The (001) surface of Pd3Ag8 (C2/m) (9.8 Å film) was studied in r2SCAN meta-GGA, where its surface energy per unit area equals 1.36 J m-2.

Within r2SCAN+SOC, an AlB2P2As(100) slab (C2) (15.4 Å film) (remark: doubtful: it includes the strain energy of another functional's geometry) is found to have a surface energy per unit area of 1.31 J m-2.

a Nb2FeGa3(10-10) slab (P63/mmc) (8.7 Å film) was studied in GGA-PBEsol, where its surface energy per unit area equals 1.82 J m-2.

a TaNi4Ga(010) slab (C2/m) (3.9 Å film) was studied in HSEsol (remark: doubtful: it includes the strain energy of another functional's geometry), where its surface energy per unit area equals 2.74 J m-2.

Within DFT-LDA, a ZrBi(001) slab (P213) (5.8 Å film) (remark: doubtful: it includes the strain energy of another functional's geometry) is found to have a surface energy per unit area of 0.67 J m-2.

a Nb2In5(100) slab (P4/mbm) (5.0 Å film) was studied in rev-vdW-DF2 (remark: doubtful: it includes the strain energy of another functional's geometry), where its surface energy per unit area equals 1.23 J m-2.

The (11-20) surface of BaSrPtSi (R3m) (10.7 Å film) was studied in r2SCAN+SOC (remark: doubtful: it includes the strain energy of another functional's geometry), where its surface energy per unit area equals 0.62 J m-2.

a Cd2HgS2Te(100) slab (I-4m2) (6.5 Å film) was studied in r2SCAN meta-GGA, where its surface energy per unit area equals 0.32 J m-2.

a Ba4InO(001) slab (I41/a) (18.0 Å film) was studied in vdW-DF (remark: doubtful: it includes the strain energy of another functional's geometry), where its surface energy per unit area equals 0.55 J m-2.

Within DFT-LDA, a ScRhCoIn(110) slab (F-43m) (11.0 Å film) (remark: doubtful: it includes the strain energy of another functional's geometry) is found to have a surface energy per unit area of 1.85 J m-2.

The (101) surface of Nb2Rh (I4/mcm) (4.0 Å film) was studied in PET-MAD-S 1.6 (machine-learned potential), where its surface energy per unit area equals 2.44 J m-2.

Within HSE06 hybrid DFT, a HfTi2Sb(001) slab (Cmcm) (3.9 Å film) (remark: doubtful: it includes the strain energy of another functional's geometry) is found to have a surface energy per unit area of 1.89 J m-2.

Within r2SCAN meta-GGA, a ZrSnO4(001) slab (C2/c) (7.6 Å film) is found to have a surface energy per unit area of 1.26 J m-2.

Within PET-OMAD-S (machine-learned potential), the (010) surface of Ag2GeSiS4 (Pmn21) (12.8 Å film) is found to have a surface energy per unit area of 0.18 J m-2.

an ordered W0.5Mo0.5(111) slab (Fd-3m) (10.9 Å film) was studied in GGA-PBEsol, where its surface energy per unit area equals 3.71 J m-2.

a TiZnBi(100) slab (I4/mmm) (12.5 Å film) was studied in PET-OMat-S (machine-learned potential), where its surface energy per unit area equals 0.91 J m-2.

a PtCu4(101) slab (I4/mmm) (10.8 Å film) was studied in GGA-PBEsol (remark: doubtful: the cells may differ in a second way, such as a distortion that only some of them made, so their differences needn't come from the stated change), where its surface energy per unit area equals 1.96 J m-2.

Within r2SCAN+SOC, a SrZn2In(11-20) slab (R3m) (8.8 Å film) is found to have a surface energy per unit area of 0.75 J m-2.

Within HSE06 hybrid DFT, a MgCu5(10-10) slab (R32) (5.2 Å film) (remark: doubtful: it includes the strain energy of another functional's geometry) is found to have a surface energy per unit area of 1.35 J m-2.

Within PET-MAD-S 1.6 (machine-learned potential), the (100) surface of PdAu4In (C2/m) (8.7 Å film) is found to have a surface energy per unit area of 1.04 J m-2.

Within HSE06 hybrid DFT, a NiSn2(100) slab (Pnma) (10.1 Å film) (remark: doubtful: it includes the strain energy of another functional's geometry) is found to have a surface energy per unit area of 0.86 J m-2.

The (100) surface of SrCoSi (P4/nmm) (7.7 Å film) was studied in r2SCAN+rVV10, where its surface energy per unit area equals 1.34 J m-2.

Within r2SCAN meta-GGA, an Y3Ni2AuIn3(10-10) slab (P-62m) (6.5 Å film) is found to have a surface energy per unit area of 1.42 J m-2.

a LaIrAl(010) slab (Pnma) (8.5 Å film) was studied in r2SCAN meta-GGA, where its surface energy per unit area equals 1.19 J m-2.